Calculated properties

- Ni5Sn (space group No. 65): BLYP net moment 0.1 μB per atom
- PbGe9 (space group No. 119): r²SCAN lowest optical phonon at the zone centre (negative if imaginary) 36.54 cm⁻¹
- CoPtSi4 (space group No. 123), pressure: 3 GPa: HISS+SOC density of states within about 0.2 eV of the Fermi level 0.195 states/eV per atom
- Mn2RuAl3 (space group No. 123): MACE-MPA-0 (machine-learned potential) energy of formation -0.4 eV per atom
- AgCu2Ga (space group P-6m2): optB88-vdW density of states within about 0.2 eV of the Fermi level 0.217 states/eV per atom, mean Fermi velocity 9.970 10⁵ m/s
- AuCu2AsTe4 (space group I-42m): PBEsol bulk modulus 60 GPa
- BaSrPb (space group F-43m): HSE06 theoretical band gap 0.5 eV
- Mg2Si2PSbAs2 (space group No. 5), under biaxial strain of -1.5% in the (001) plane: PBEsol energy relative to the unstrained cell 3.427 meV/atom, mean in-plane stress, positive in tension -1.534 GPa